HISS gives the oxygen vacancy (V_O) close to the interface of indium-terminated InAs(001) with Al2O3 (0.2 Å into the InAs from interface 2, the lower cation-terminated (001) face of InAs against Al2O3, at a site bonded to 1 Al + 2 In, Fermi level at the VBM of InAs, against O2 molecules) (remark: one site in one model; includes a wider rearrangement of the stack; not converged with the cell's size; an unsure charge correction; not checked against measurements) a formation energy (charge +2) of -0.04 eV. HSE06 on r²SCAN geometries predicts that an O atom (bonded to 3 In; to 4 In without the defect; 3.30 Å from the defect) at an O vacancy holding one H (charge +1; as H on metal; the missing O was bonded to 2 In, 1 Ga and 1 Zn; nearest metals Ga at 1.7 Å, In at 2.2 Å, In at 2.3 Å, Zn at 2.7 Å and Ga at 3.2 Å) in amorphous In-Ga-Zn-O (In:Ga:Zn = 3:1:1) (remark: such values missed their lab check; a learned potential made the glass; includes a lasting rearrangement of the glass) has a quadrupole coupling C_Q of ¹⁷O of 4.33 MHz. r²SCAN+rVV10 gives the band of the Si-O stretch of OH bonded to Si (the lower in wavenumber of 2 such; one mode per cell) at the reacting site before the step O-H* + O-SiCl3* → (O)2SiCl2* + HCl (earlier: SiCl4 binds at O-H and loses Cl as HCl) on amorphous SiO2 with 4.1 OH per nm² (1.5 nm² cell) (remark: one small patch, and a learned potential made the glass) a mean length of the stretching bonds of 1.628 Å and a Cartesian force constant between the bond's two atoms (along the bond) of 26.2 eV/Å². r²SCAN+rVV10 gives monoclinic (P21/c) Hf0.5Zr0.5O2 with La on 6.25% of the cation sites and Ta on 6.25% of the cation sites (clamped to the polar phase's (001) plane at +2% biaxial strain, in its own lowest orientation, one quasi-random Hf14Zr14La2Ta2O64 cell) (remark: not checked against measurements) a shortest edge of the pseudocubic cell of 5.164 Å, a middle edge of the pseudocubic cell of 5.180 Å and a longest edge of the pseudocubic cell of 5.378 Å. r²SCAN+rVV10 predicts that an isolated Mo atom on a WS2 monolayer under 1.5% in-plane biaxial tensile strain (remark: functionals disagree on its spin) has a distance to the nearest S atom (at the easiest hop's saddle) of 2.68 Å, a height above the clean surface's outermost atom (at the easiest hop's saddle) of 2.15 Å, a Bader charge (at the easiest hop's saddle) of 0.41 e and a magnitude of its Hirshfeld spin moment (at the easiest hop's saddle) of 5.07 μB. ωB97M-V//r²SCAN+rVV10 predicts that the reaction Ba(NH3)* + 2 F* → Ba vacancy + BaF2(NH3)(g) at a top Ba atom (originally bonded to 7 F) on BaF2(111) facet (1.48 nm² supercell) (remark: not checked against measurements) has a desorption energy of the etch product of 5.95 eV. rev-vdW-DF2 gives CH3F adsorbed on η2-CuAl(001) terminated by Al and Cu (axes b < c < a) (remark: this method missed its lab check) an adsorption energy (negative if bound) of -0.38 eV and a formation energy (against CH4(g), HF(g) and H2(g)) of 0.74 eV. r²SCAN molecular dynamics predicts that one impact of a neutral 25 eV Ar atom on AlN(0001):NH2(0.75 ML)+NH3(0.25 ML) on top Al atoms (normal incidence, trajectory passing 0.88 Å from a H atom 0.5 Å above the top and 0.77 Å from a H atom 0.3 Å above the top, slab at 0 K, depth measured down from the host's highest atom, negative above it) (remark: the total energy wasn't well conserved; one trajectory, not a mean) has a gain in potential energy (at 276.6 fs) of 8.35 eV. r2SCAN meta-GGA predicts that a suspended (10-11)-oriented film, 1.9 nm in thickness, of hexagonal Re (space group P63/mmc, no. 194) (18 atomic planes, top and bottom Re-terminated and truncated 0.35 Å above the next plane, [1-210] transport at 300 K) (remark: not checked against measurements) has a ballistic conductance per width (Fermi level shifted by -0.2 eV) of 24.3 G₀/nm, a ballistic conductance per width (Fermi level shifted by -0.1 eV) of 24.7 G₀/nm, a ballistic conductance per width (Fermi level shifted by +0.1 eV) of 23.3 G₀/nm and a ballistic conductance per width (Fermi level shifted by +0.2 eV) of 24.3 G₀/nm. r²SCAN ΔSCF on HSE06 geometries predicts that an O atom (bonded to 3 Al at 1.74 to 1.85 Å; 2.4 Å from the defect's centre; 3.0 Å into the amorphous Al2O3 from the interface) at an O vacancy (charge 0; 1.9 Å into the amorphous Al2O3 from the interface) in a stack of HfO2 on Al2O3 (both amorphous) (remark: atoms' shifts narrowly missed their lab check; one small model of the interface) has a core-level O 1s binding-energy shift (relative to the mean line inside the amorphous Al2O3 without the defect) of -0.06 eV. DFT (PBEsol) gives the band of the antisymmetric C-H stretch of CH3 bonded to Ge (2 modes per cell) at the reacting site after the step GeH3CH3(g) → GeH2CH3* + H* (at the two atoms of one dimer (bare Si and bare Si)) on (2×1) reconstruction of clean Si(001) (2.4 nm² surface cell) (remark: not checked against measurements; the product may have lower forms) an infrared intensity (per cell, field normal to the surface) of 1.2 km/mol. DFT (PBEsol) gives Al-doped anatase TiO2 with 2 Al substituting for Ti and 1 oxygen vacancy per 32 formula units (lowest-energy arrangement identified, zero stress, space group C2/m, ideal anatase setting with a ≤ b, monodomain, clamped (constant-strain) response at 0 K) (remark: the same calculation in r2SCAN+rVV10 missed its lab check) a mean static permittivity of 44.6, a static permittivity along a of 48.9, a static permittivity along b of 57.9 and a static permittivity along c of 26.9. LAK ΔSCF on r²SCAN geometries gives an Al atom (bonded to 5 O at 1.81 to 1.95 Å; bonded to the added O; 3.0 Å into the amorphous Al2O3 from the electrode's outer plane) at interstitial O (1.3 Å outside the electrode's outer plane) in a stack of W(110)/a-Al2O3/W(110) stack with 6.2 extra O atoms per nm² (remark: atoms' shifts narrowly missed their lab check; one small model of the interface; the stack has a lower, rebuilt form; the frozen core made Al's shifts 12% off in test molecules) a core-level Al 2p binding-energy shift (relative to the same atom without the defect) of 0.43 eV. r²SCAN+rVV10 gives zb-AlN:Sr,Ti with Sr on 12.5% and Ti on 12.5% of cation sites (cell and ions relaxed to zero stress, single Al36Sr6Ti6N48 SQS cell) (remark: not checked against measurements) an energy relative to the wurtzite phase of 63.2 meV per formula unit. HSE06 hybrid DFT predicts that the Ti_In-V_In associate in c-In2O3 (In sites: CN = 6 to O, d_avg = 2.18 Å, and CN = 6 to O, d_avg = 2.19 Å, M = 1 μB (q = +1), 0 μB (q = 0)) (remark: one charge is never the lowest (negative U); the host also self-traps holes; such barriers missed their lab check, and real ones can be far lower) has a Marcus capture barrier (hole capture at charge 0) of 0.03 eV. r²SCAN+rVV10 with HSE06 band edges predicts that N_i in stibnite (Sb2S3) (remark: a lower state may be missing) has a zero phonon line (electron capture at charge +3) of 1.11 eV. DFT-LDA gives a bilayer of ZrSSe (Se-Zr-S from the bottom) on ZrSSe (S-Zr-Se from the bottom) sliding from AbC AbC to AbC BcA stacking (stacking order: bottom → top, anions: uppercase) (remark: not checked against measurements; the LDA lacks long-range dispersion) an interlayer binding energy (in AbC AbC stacking) of 15.28 meV/Å². DFT (PBEsol) predicts that perovskite CaTiO3 with 2 substitutional Na_Ca and 1 V_O in 8 formula units (most stable configuration found, fully relaxed, P1 symmetry, pseudocubic a ≤ b ≤ c) (remark: not checked against measurements; the perovskite cell's tilts and polarity may come from its cation order; the cell is polar, so this may be a frozen ferroelectric's response; includes local shifts around the defects) has an ionic polarization from formal charges of 15.3 μC/cm². HSE06 hybrid DFT predicts that a Si vacancy near the interface of coherently strained Si0.5Ge0.5 on a Si(001) substrate (2.1 Å from interface 1 on the Si0.5Ge0.5 side, at a site with 1 Ge and 3 Si nearest neighbours) (remark: one site in one model; this method missed its lab check) has a vertical level above valence band of Si0.5Ge0.5 (charge -2 to -1) of 0.50 eV, a relaxation energy after the vertical transition (charge -2 to -1) of 0.16 eV and a mass-weighted displacement ΔQ between the charge states (-1/-2) of 2.8 amu^½ Å. harmonic transition-state theory on optB88-vdW//rev-vdW-DF2 predicts that Ta(CH3)3Cl2(a) → Ta(CH2)(CH3)2Cl2(a) + H(a) on Al-terminated Al3Ta(110) predosed to a coverage of 17.9 Ta atoms/nm² (supercell area of 1.4 nm²) (remark: the same calculation in rev-vdW-DF2 missed its lab check on clean surfaces' barriers; may be too fast, as any rise to the separated fragments isn't counted) has a log10 of the reaction probability per collision from the gas (300 °C) of 0.0. optB88-vdW//rev-vdW-DF2 predicts that the reaction Pt(CH3)3(Cp)* → Pt(CH3)2(Cp)* + CH3* on Si-terminated PtSi(011) (axes b < a < c) precovered with 5.7 I per nm² (1.58 nm² cell) (remark: the same calculation in rev-vdW-DF2 missed its lab check on clean surfaces' barriers; the surface itself rearranges; it binds differently on the clean surface) has an energy of the transition state less that on the clean surface, both relative to the gas of 1.09 eV. HSE06 ΔSCF on r²SCAN+rVV10 geometries gives an F atom (bonded to 2 In of the surface) of reacted ClF3 (split into Cl (on As and In), F (on Ga), F (on In) and F (on Ga and In)) on clean (110) surface of In0.5Ga0.5As (at a coverage of 0.69/nm²) (remark: not checked against measurements; the alloy is an ordered stand-in; other products may be lower) a core-level F 1s binding-energy shift (relative to F bonded to Cl in gaseous ClF3, a mean over 3 such atoms) of -4.26 eV. ωB97M-V/C-PCM//B3LYP-D4 predicts that the aqueous cleavage of the Sn-O bond of Sn(CH3)(OH)2-OSn(OH)2CH3 (a cluster model of a tin-oxo resist) by HO2⁻ (keeping its O-O bond) (3 additional explicit water molecules, 1 M etchant, pathway in which the metal first binds the incoming group) (remark: this method missed its lab check; includes the metal's uptake of water; the metal may hold too few waters; forms with a further bridge, which can be much lower, were left out) has a Gibbs energy of the reactant complex relative to the separated reactants (25 °C) of -78.4 kJ/mol, a Gibbs energy of the first transition state relative to the separated reactants (Sn-O forms and 2 H transfers, 25 °C) of -47.0 kJ/mol, a Gibbs energy of the intermediate relative to the separated reactants (with the bond whole and a new group other than water on the metal, 25 °C) of -67.8 kJ/mol and a Gibbs energy of the second transition state relative to the separated reactants (Sn-O breaks, 25 °C) of -44.3 kJ/mol. r²SCAN+rVV10 on rev-vdW-DF2 geometries predicts that an ordered monolayer of the amine C4H11N (R-NH2 → RNH2*, R = butyl) on pristine Rh(111) (surface density 4.6 molecules per nm², 2 in each cell) (remark: not checked against measurements) has a reaction energy per molecule (from the uncoated surface and the gas, negative if favourable) of -1.39 eV and a work function of the uncoated surface of 5.25 eV. HSE06 on r²SCAN+rVV10 geometries gives Zn-substituted wurtzite BeO (50% cation-site substitution) (cell and ions relaxed to zero stress, single Be24Zn24O48 SQS cell) (remark: this method missed its lab check) a calculated band gap (counting any defect levels) of 4.39 eV. r²SCAN+rVV10 predicts that antipolar orthorhombic HfO2 (space group Pbca) in which yttrium substitutes for 6.25% of the cations and hydrogen for 3.12% of the anions (cell and ions relaxed to zero stress, single Hf30Y2O62H2 SQS cell) has an effective coordination number of Y of 6.9, a mean bond length of Y of 2.250 Å, an effective coordination number of Hf of 6.8, a mean bond length of Hf of 2.132 Å, an effective coordination number of O of 3.4 and a mean bond length of O of 2.135 Å. DFT (PBEsol) gives vacancy-compensated La-doped Pca2₁ Hf0.5Zr0.5O2, La on 12.5% of cation sites and vacancies on 3.12% of O sites (lattice-matched to the polar phase's (111) plane under 0% biaxial strain, own minimum-energy orientation, cation disorder from a single Hf14Zr14La4O62 SQS) (remark: not checked against measurements) a calculated band gap (counting any defect levels) of 3.69 eV. PBEsol on HSE06 geometries predicts that Re_Ti in rutile (TiO2) (charge 0, spin 3/2, about D2h symmetry, nucleus: Ti with 6 O at 1.93 to 1.99 Å, 3.58 Å from the atom with the most spin, mean of 4 alike) (remark: hardly checked against measurements for such a metal; the orbital term is left out, and may be large) has an axial ⁴⁷Ti hyperfine coupling b (A∥ = a + 2b) of -0.25 MHz. r²SCAN+rVV10 predicts that a 3-layer stack of α-In2Se3-type Ga2Se3 (fourfold side up) in AcBbA BaCcB CbAaC stacking (stacking order: bottom → top, anions: uppercase) (remark: rough, as the gap is nearly or fully closed) has a spacing between the facing atomic planes of layers 1 and 2 (from the bottom) of 3.267 Å and a spacing between the facing atomic planes of layers 2 and 3 (from the bottom) of 3.268 Å. HSE06 on r²SCAN geometries predicts that an O atom (bonded to 1 Ga and 3 Zn; 3.04 Å from the defect) at an O vacancy (charge 0; the missing O was bonded to 1 Ga and 3 Zn; nearest metals Ga at 1.4 Å, Zn at 1.7 Å, Zn at 2.0 Å, Zn at 2.3 Å and Zn at 3.4 Å) in gallium zinc oxide (amorphous, 1 Ga per 5 Zn) (remark: such values missed their lab check; a learned potential made the glass) has a quadrupole coupling C_Q of ¹⁷O of 2.82 MHz. harmonic transition-state theory on r²SCAN+rVV10//rev-vdW-DF2 gives the elementary step H2* → 2 H* on the Si-terminated (112) surface of tetragonal WSi2 bearing 7.2 preadsorbed F per nm² (supercell area of 1.24 nm²) (remark: the same calculation in rev-vdW-DF2 missed its lab check on clean surfaces' barriers; the surface itself rearranges; may include a further rebuilding of the surface) a log10 of the forward rate constant in s⁻¹ (200 °C) of 1.1, a log10 of the forward rate constant in s⁻¹ (300 °C) of 2.7, a log10 of the forward rate constant in s⁻¹ (400 °C) of 3.7, a log10 of the backward rate constant in s⁻¹ (300 °C, per site at unit coverages) of -0.9 and a log10 of the reaction probability per collision from the gas (300 °C, if the layer doesn't block it) of -9.3. r2SCAN meta-GGA gives the Mg_Zn-V_Zn associate in monoclinic InGaZnO4 (space group P2/m, no. 10) (ordered cations, spin moment of 1 μB in the -1 charge state and 0 μB in the -2 charge state) (remark: one charge is never the lowest (negative U); from an extrapolated curve; such barriers missed their lab check, and real ones can be far lower) a Marcus capture barrier (electron capture at charge -1) of 0.63 eV, a classical capture barrier from the configuration-coordinate curves (hole capture at charge -2) of 0.00 eV and a Marcus capture barrier (hole capture at charge -2) of 0.00 eV.